First-principles data

Within GGA-PBE, cubic Laves phase Au$_{2}$Na (-1.5% uniaxial strain along [110]) is found to have a crystal density of 11.14 g/cc, a mean NN distance of 2.943 Å, a distance from sodium to the closest atom in its first coordination shell of 3.257 Å, a d$_{max}$ from Na to its first coordination shell of 3.447 Å and an avg. transverse strain ε$_{T}$ of 0.468 %.

Te$_{2}$P$_{2}$O$_{9}$ (Cc, #9) (+1.5% uniaxial strain along [100], other dimensions held) was studied in GGA-PBEsol, where its mean NN distance equals 1.641 Å, its distance from oxygen to the closest atom in its first coordination shell equals 1.553 Å and its d$_{max}$ from O to its first coordination shell equals 1.923 Å.

Within GGA-PBE, Sr$_{2}$TiRuO$_{6}$ (P4/mmm, #123) is found to have an a-axis length of 5.613 Å, a c-axis lattice parameter of 3.889 Å, a crystal density of 5.693 g/cc, a mean NN distance of 2.120 Å, a distance from oxygen to the closest atom in its first coordination shell of 1.945 Å and a d$_{max}$ from O to its first coordination shell of 2.004 Å.

Within GGA-PBEsol, Cu2CoNi (P2/m) is found to have a calculated band-gap energy of 0.00 eV.

PbGeSSe (Pmm2, #25) was studied in PET-OMat-S (machine-learned potential), where its minimum optical phonon frequency ω$_{min}$ at the Γ point (imaginary modes negative) equals -97.85 cm⁻¹.

Within LDA, Bi$_{2}$S$_{3}$ (Pnma, #62) (+1% uniaxial strain along [010]) is found to have a direction-averaged hole mass m$_{h}$ (harmonic mean) of 1.490 m_0.

Al3NP2 (P3m1) was studied in PET-MAD-S 1.6 (machine-learned potential), where its formation energy equals -0.71 eV atom⁻¹.

Within GGA-PBEsol, WSiC$_{2}$ (P3m1, #156) (+1.5% biaxial strain in the (0001) plane) is found to have an atomic volume of 11.8 Å^3/atom.